Within r²SCAN, cubic CuAl2S4 [Fd-3m] is found to have an average volume per atom of 17.3 Å^3/atom.
rhombohedral NiSnSb2S6 [R3] was studied in r2SCAN+rVV10, where its density ρ equals 4.44 g cm⁻³, its formation energy with respect to competing phases equals 101 meV per atom and its E_coh equals 3.56 eV/atom.